the study of a defect in DD-RSH-CAM (with r²SCAN's lattice and size correction) gives In_Ti in Zn2Ti3O8 (P63mc) a DD-RSH-CAM donor transition level below the conduction band minimum of 4.25 eV, a DD-RSH-CAM acceptor transition level of the defect relative to the valence band maximum of 1.77 eV and a DD-RSH-CAM energy separation between the deepest defect level and the nearer of the VBM and CBM of 1.77 eV.
the study of a defect in DD-RSH-CAM (with r²SCAN's lattice and size correction) gives Sr_Ca in Ca2MgO3 (P-3m1) a DD-RSH-CAM donor transition level below the conduction band minimum of 6.30 eV and a DD-RSH-CAM energy separation between the deepest defect level and the nearer of the VBM and CBM of 1.27 eV.
the study of a defect in DD-RSH-CAM (with r²SCAN's lattice and size correction) predicts that Mg_i in CuAu-ordered GaAs0.5P0.5 (P-4m2) has a DD-RSH-CAM donor transition level below the conduction band minimum of 0.16 eV and a DD-RSH-CAM energy separation between the deepest defect level and the nearer of the VBM and CBM of 0.38 eV.
the study of a defect in DD-RSH-CAM (with r²SCAN's lattice and size correction) predicts that Ag_Hg in HgMoO4 (C2/c) has a DD-RSH-CAM donor transition level below the conduction band minimum of 3.66 eV, a DD-RSH-CAM acceptor transition level of the defect relative to the valence band maximum of 2.13 eV and a DD-RSH-CAM energy separation between the deepest defect level and the nearer of the VBM and CBM of 2.13 eV.
the study of a defect in DD-RSH-CAM (with r²SCAN's lattice and size correction) predicts that P_i in AgInS2 (Pna21) has a DD-RSH-CAM donor transition level below the conduction band minimum of 1.18 eV, a DD-RSH-CAM acceptor transition level of the defect relative to the valence band maximum of 1.86 eV and a DD-RSH-CAM energy separation between the deepest defect level and the nearer of the VBM and CBM of 1.04 eV.
the study of a defect in DD-RSH-CAM (with r²SCAN's lattice and size correction) predicts that C_i in ordered Ge0.25Si0.75 (P-4m2) has a DD-RSH-CAM donor transition level below the conduction band minimum of 0.60 eV and a DD-RSH-CAM energy separation between the deepest defect level and the nearer of the VBM and CBM of 0.29 eV.
a hydrogen-like model (on r²SCAN's band mass) gives interstitial Cu in ScGa3N4 (Cm) (remark: a hydrogen-like estimate) a DD-RSH-CAM donor transition level below the conduction band minimum of 0.03 eV.
a hydrogen-like model (on r²SCAN+rVV10's band mass) predicts that interstitial Ge in beta-SnS (Cmcm) (remark: a hydrogen-like estimate) has a DD-RSH-CAM donor transition level below the conduction band minimum of 0.00 eV and a DD-RSH-CAM energy separation between the deepest defect level and the nearer of the VBM and CBM of 0.00 eV.
the study of a defect in DD-RSH-CAM (with r²SCAN's lattice and size correction) gives Cu on Zn's site in wurtzite ZnO (P63mc) a DD-RSH-CAM donor transition level below the conduction band minimum of 3.19 eV and a DD-RSH-CAM energy separation between the deepest defect level and the nearer of the VBM and CBM of 0.73 eV.
the study of a defect in DD-RSH-CAM (with r²SCAN's lattice and size correction) predicts that interstitial Te in CdGa4As4Se (R3m) has a DD-RSH-CAM donor transition level below the conduction band minimum of 0.88 eV and a DD-RSH-CAM energy separation between the deepest defect level and the nearer of the VBM and CBM of 0.40 eV.
the study of a defect in DD-RSH-CAM (with r²SCAN's lattice and size correction) predicts that Ge_As in AuAsO4 (C2/c) has a DD-RSH-CAM donor transition level below the conduction band minimum of 5.37 eV, a DD-RSH-CAM acceptor transition level of the defect relative to the valence band maximum of 2.54 eV and a DD-RSH-CAM energy separation between the deepest defect level and the nearer of the VBM and CBM of 2.54 eV.
the study of a defect in DD-RSH-CAM (with r²SCAN's lattice and size correction) gives interstitial Ga in CdZn3S4 (P-43m) a DD-RSH-CAM donor transition level below the conduction band minimum of 0.61 eV, a DD-RSH-CAM acceptor transition level of the defect relative to the valence band maximum of 3.30 eV and a DD-RSH-CAM energy separation between the deepest defect level and the nearer of the VBM and CBM of 1.71 eV.
the study of a defect in DD-RSH-CAM (with r²SCAN's lattice and size correction) gives Fe_Zn in Zn5Al2S8 (I-4m2) a DD-RSH-CAM donor transition level below the conduction band minimum of 3.28 eV and a DD-RSH-CAM energy separation between the deepest defect level and the nearer of the VBM and CBM of 0.96 eV.
the study of a defect in DD-RSH-CAM (in r²SCAN's lattice) gives Ag on In's site in brownmillerite Sr2In2O5 (Ima2) a DD-RSH-CAM donor transition level below the conduction band minimum of 2.65 eV, a DD-RSH-CAM acceptor transition level of the defect relative to the valence band maximum of 1.80 eV and a DD-RSH-CAM energy separation between the deepest defect level and the nearer of the VBM and CBM of 1.80 eV.
the study of a defect in DD-RSH-CAM (with r²SCAN's lattice and size correction) predicts that Nb_W in triclinic WO3 has a DD-RSH-CAM donor transition level below the conduction band minimum of 2.08 eV, a DD-RSH-CAM acceptor transition level of the defect relative to the valence band maximum of 1.73 eV and a DD-RSH-CAM energy separation between the deepest defect level and the nearer of the VBM and CBM of 1.73 eV.
a hydrogen-like model (on r²SCAN's band mass) predicts that Mg_i in zinc blende SiC (remark: a hydrogen-like estimate) has a DD-RSH-CAM donor transition level below the conduction band minimum of 0.04 eV and a DD-RSH-CAM energy separation between the deepest defect level and the nearer of the VBM and CBM of 0.17 eV.
the study of a defect in DD-RSH-CAM (with r²SCAN+rVV10's lattice and size correction) predicts that P_In in cubic InP (F-43m) has a DD-RSH-CAM donor transition level below the conduction band minimum of 0.26 eV and a DD-RSH-CAM energy separation between the deepest defect level and the nearer of the VBM and CBM of 0.48 eV.
the study of a defect in DD-RSH-CAM (with r²SCAN+rVV10's lattice and size correction) gives F_i in ZnIn2SnAs4 (I-42m) a DD-RSH-CAM donor transition level below the conduction band minimum of 0.61 eV, a DD-RSH-CAM acceptor transition level of the defect relative to the valence band maximum of 0.09 eV and a DD-RSH-CAM energy separation between the deepest defect level and the nearer of the VBM and CBM of 0.09 eV.
a hydrogen-like model (on r²SCAN+rVV10's band mass) gives interstitial In in zinc-blende GaSb (F-43m) (remark: a hydrogen-like estimate) a DD-RSH-CAM donor transition level below the conduction band minimum of 0.00 eV and a DD-RSH-CAM energy separation between the deepest defect level and the nearer of the VBM and CBM of 0.00 eV.
a hydrogen-like model (on r²SCAN+rVV10's band mass) predicts that Li_i in MgHgSn2P4 (I-4) (remark: a hydrogen-like estimate) has a DD-RSH-CAM donor transition level below the conduction band minimum of 0.01 eV and a DD-RSH-CAM energy separation between the deepest defect level and the nearer of the VBM and CBM of 0.01 eV.
the study of a defect in DD-RSH-CAM (with r²SCAN+rVV10's lattice and size correction) predicts that In on Mg's site in Mg3CdTe4 (P-4m2) has a DD-RSH-CAM donor transition level below the conduction band minimum of 0.80 eV, a DD-RSH-CAM acceptor transition level of the defect relative to the valence band maximum of 2.57 eV and a DD-RSH-CAM energy separation between the deepest defect level and the nearer of the VBM and CBM of 0.80 eV.
the study of a defect in DD-RSH-CAM (with r²SCAN's lattice and size correction) gives H_i in SrGa2As2 (P2/m) a DD-RSH-CAM donor transition level below the conduction band minimum of 0.54 eV, a DD-RSH-CAM acceptor transition level of the defect relative to the valence band maximum of 0.36 eV and a DD-RSH-CAM energy separation between the deepest defect level and the nearer of the VBM and CBM of 0.36 eV.
the study of a defect in DD-RSH-CAM (with r²SCAN+rVV10's lattice and size correction) gives interstitial Ge in InSiTe3 (P-31m) a DD-RSH-CAM donor transition level below the conduction band minimum of 0.22 eV and a DD-RSH-CAM energy separation between the deepest defect level and the nearer of the VBM and CBM of 0.31 eV.
the study of a defect in DD-RSH-CAM (with r²SCAN+rVV10's lattice and size correction) gives Co_i in wurtzite ZnTe (P63mc) a DD-RSH-CAM donor transition level below the conduction band minimum of 0.41 eV, a DD-RSH-CAM acceptor transition level of the defect relative to the valence band maximum of 2.42 eV and a DD-RSH-CAM energy separation between the deepest defect level and the nearer of the VBM and CBM of 0.71 eV.